Computed values

a-SiO2 (4.1 OH/nm²), reaction O-H* + Ir(MeCp)(chd) → O-Ir(chd)* + MeCpH (Ir(MeCp)(chd) = (1,3-cyclohexadiene)(methylcyclopentadienyl)iridium), in-plane cell area 1.45 nm², pressure of the gas 10 Pa
functional: transition-state theory on HSE06-D3(BJ)//r2SCAN+rVV10
remark: not checked against measurements; one patch of a glass that a learned potential made; the slab has a lower form
Arrhenius activation energy of desorption of the gaseous product (250 °C): 1.29 eV
log10 of the rate constant of desorption of the gaseous product in s⁻¹ (250 °C): 6.3

w-CoO(0001) with a bridging OH density of 5.7 × 10¹⁴ cm⁻² (Co native oxide model), reaction Ru(tmm)(CO)3 → C7H5O3Ru* + H* (by C-H scission, and then H2O leaves to the gas; Ru(tmm)(CO)3 = tricarbonyl(trimethylenemethane)ruthenium) at a full inhibitor layer of aniline (bound by aniline + OH* → C6H6N* + H2O; 3.6 per nm²), less one molecule per cell,, in-plane cell area 1.40 nm², pressure of the gas 10 Pa
functional: transition-state theory on rev-vdW-DF2//r2SCAN+rVV10
remark: not checked against measurements; other bonds change too; this method nearly closes the oxide's gap; with estimated vibrations
Arrhenius activation energy of desorption of the gaseous product (250 °C): 0.46 eV
log10 of the rate constant of desorption of the gaseous product in s⁻¹ (250 °C): 12.3

a-HfO2 (6.7 OH/nm²), reaction O-H* + HfCp(OMe)3 → O-Hf(C5H5)(OMe)2* + MeOH (HfCp(OMe)3 = (cyclopentadienyl)trimethoxohafnium) at a full inhibitor layer of aniline (bound by aniline + OH* → C6H6N* + H2O; 4.2 per nm²), less one molecule per cell,, in-plane cell area 1.19 nm², pressure of the gas 10 Pa
functional: transition-state theory on optB88-vdW//r2SCAN+rVV10
remark: not checked against measurements; one patch of a glass that a learned potential made; with estimated vibrations
Arrhenius activation energy of desorption of the gaseous product (250 °C): 0.48 eV
log10 of the rate constant of desorption of the gaseous product in s⁻¹ (250 °C): 12.3

bare W(110), reaction CHO2* + H2 → HCOOH + H* at a full inhibitor layer of HCOOH (bound by HCOOH → CHO2* + ½ H2; 7.4 per nm²), 1.48 nm² cell, gas at 10 Pa
functional: transition-state theory on rev-vdW-DF2//r2SCAN+rVV10
remark: r2SCAN+rVV10 missed its lab check on layers' densities and losses
Arrhenius activation energy of desorption of the gaseous product (250 °C): 0.94 eV
log10 of the rate constant of desorption of the gaseous product in s⁻¹ (250 °C): 8.2